DFT results

crystal & symmetry & system & theory & remark & result \\
\hline
cubic ZrNi$_4$Cu & F$\bar{4}$3m & - & r2SCAN meta-GGA & - & density 8.742 g/cm³; mean distance to the nearest neighbour 2.479 Å; lattice constant a 6.664 Å; mean distance from the Cu site to its 16 nearest neighbours 2.792 Å \\
tetragonal Ta$_2$Mn & I4/mmm & - & HSE06 hybrid DFT & - & density of states within about 0.2 eV of the Fermi level 0.255 states/eV per atom; mean Fermi velocity 8.002 10⁵ m/s; shear modulus (Hill average) 134.5 GPa; Young's modulus (Hill average) 339.0 GPa; elastic constant C11 452.8 GPa; elastic constant C12 108.8 GPa \\
monoclinic Zn$_6$S$_5$Te & Cm & -1% axial strain in the [010] direction & HSE06 hybrid DFT & - & volume 21.3 Å³/atom \\
rhombohedral SnSi$_4$ & R$\bar{3}$m & - & AM05 & doubtful: the gap is so narrow that the bands may be crossed or inverted & calculated band gap 0.02 eV \\